ordered W0.5Mo0.5O3 (space group Amm2, #38), +1.5% [010] uniaxial strain by PBE0@PBE -> calculated bandgap energy 3.80 eV
Co4HfZrSi4 (space group C2/m), +2% biaxial strain in the (010) plane by PBEsol -> V/N 13.4 Å³/atom
In2AlBN4 (space group Cm, #8) by PET-OMAD-S (machine-learned potential) -> E_f -0.33 eV/atom
HfSiN2O (space group Cc) by MACE-MPA-0+D3(BJ) (machine-learned potential) (remark: without LO-TO splitting) -> highest optical phonon frequency at Γ 940 cm-1
3C-SiC (space group F-43m), +2% uniaxial strain along [110] by GFN1-xTB (tight binding) -> calculated lowest direct bandgap 3.713 eV; vs observed: unstrained SiC (3C, F-43m): smallest direct gap = 6.0 eV (298 K)
ordered Na0.5Li0.5S (space group P63/mmc, #194) by PBEsol+D3(BJ) -> calculated bandgap energy 0.82 eV
Hf2ZrVO8 (space group Pmm2, #25), cell parameters taken from Hf2ZrNbO8 by PBE+U -> total magnetic moment per atom 0.08 Bohr magnetons per atom
Nb2CSi (space group R-3m, #166) by PET-MAD-S 1.6 (machine-learned potential) (remark: without LO-TO splitting) -> highest optical phonon frequency at Γ 615 cm-1
NaSr2LaTi4O12 (space group P-42m, #111), +0.8% biaxial strain parallel to (001) by PET-OMat-S (machine-learned potential) -> elastic strain energy 1.392 meV per atom, direction-averaged in-plane stress σip (positive for tension) 2.294 GPa
BaEuZr2O6 (space group P4/mmm, #123) by PBEsol -> crystallographic density Dx 6.568 g/cm3, average nearest-neighbor distance 2.247 angstrom, cell length a 5.879 angstrom, c lattice constant 4.152 angstrom, mean distance between the zirconium site and the 6 closest atoms 2.078 angstrom
Nb6AlAs (space group Pm-3, #200) by LDA -> electronic density of states near the Fermi level (within about 0.2 eV) 1.188 states/eV per atom
TlInV2O6 (space group R3) by PBEsol (remark: doubtful) -> cell length a 5.873 angstrom